First-principles data

C16H10N4O4 (space group P-1) was studied in r2SCAN+rVV10, where its E(VB) − E(VB−1) equals 0.02 eV. Within r²SCAN, KCu2Sc3Se6 (space group C2/m) is found to have an E(VB) − E(VB−1) of 0.24 eV. Within r2SCAN+rVV10, C14H10N4O4 (space group P-1) is found to have an E(VB) − E(VB−1) of 0.82 eV. Within r2SCAN+rVV10, C22H32S4 (space group P-1) is found to have an E(VB) − E(VB−1) of 1.50 eV. NaTlSr2Br6 (space group R3) was studied in r2SCAN+rVV10, where its E(VB) − E(VB−1) equals 0.67 eV. Within r2SCAN+rVV10, K3IBrCl (space group P21/m) is found to have an E(VB) − E(VB−1) of 0.03 eV. NaTlSnBr6 (space group P-31c) was studied in r2SCAN+rVV10, where its E(VB) − E(VB−1) equals 0.26 eV. Within r²SCAN, Nd2O2(CO3) (space group Cmcm) is found to have an E(VB) − E(VB−1) of 0.05 eV. Within r²SCAN, NaHg2IO6 (space group R-3) is found to have an E(VB) − E(VB−1) of 0.00 eV. Cd3UO6 (space group R-3) was studied in r²SCAN, where its E(VB) − E(VB−1) equals 0.00 eV. Within r2SCAN+rVV10, KTbHgBr6 (space group P-31c) is found to have an E(VB) − E(VB−1) of 0.00 eV. Ca3Cd3PdO8 (space group R-3m) was studied in r²SCAN, where its E(VB) − E(VB−1) equals 0.00 eV. Within r2SCAN+rVV10, NaBi2PaS6 (space group R3) is found to have an E(VB) − E(VB−1) of 0.18 eV. Within r2SCAN+rVV10, Mg(BF4)2 (space group C2/m) is found to have an E(VB) − E(VB−1) of 0.02 eV. LiNbO3 (space group Pbcm) was studied in r²SCAN, where its E(VB) − E(VB−1) equals 0.00 eV. C16H12O2 (space group P21) was studied in r2SCAN+rVV10, where its E(VB) − E(VB−1) equals 0.00 eV. CsKCN2 (space group Cm) was studied in r²SCAN, where its E(VB) − E(VB−1) equals 0.11 eV. Within r2SCAN+rVV10, RbK2P (space group Fm-3m) is found to have an E(VB) − E(VB−1) of 0.00 eV. Within r²SCAN, AgPbAsS3 (space group P21/c) is found to have an E(VB) − E(VB−1) of 0.00 eV. Sr2NiF8 (space group C2/m) was studied in r2SCAN+U, where its E(VB) − E(VB−1) equals 0.07 eV. Within r2SCAN+rVV10, Ba2SrAs2 (space group P-3m1) is found to have an E(VB) − E(VB−1) of 0.93 eV. Within r²SCAN, Rb2HPO4 (space group P21) is found to have an E(VB) − E(VB−1) of 0.00 eV. Within r²SCAN, Ba2Si5N8 (space group Pmn21) is found to have an E(VB) − E(VB−1) of 0.00 eV. Ag2CuBrCl2 (space group Cmc21) was studied in r2SCAN+rVV10, where its E(VB) − E(VB−1) equals 0.00 eV. Within r²SCAN, Li2PbCl4 (space group I-42d) is found to have an E(VB) − E(VB−1) of 0.00 eV. MgScGaCl6 (space group P-31c) was studied in r2SCAN+rVV10, where its E(VB) − E(VB−1) equals 0.57 eV. K3P11 (space group Pbcn) was studied in r2SCAN+rVV10, where its E(VB) − E(VB−1) equals 0.00 eV. Within r2SCAN+rVV10, AsHS2 (space group Pna21) is found to have an E(VB) − E(VB−1) of 0.00 eV. Within r²SCAN, BiBeF5 (space group C2/c) is found to have an E(VB) − E(VB−1) of 1.25 eV. Within r2SCAN+rVV10, C15H15NO5 (space group P-1) is found to have an E(VB) − E(VB−1) of 0.01 eV. Within r²SCAN, Zr3N4 (space group R-3m) is found to have an E(VB) − E(VB−1) of 1.16 eV. ordered Ge0.1875Si0.8125 (space group P1) was studied in r²SCAN, where its E(VB) − E(VB−1) equals 0.00 eV.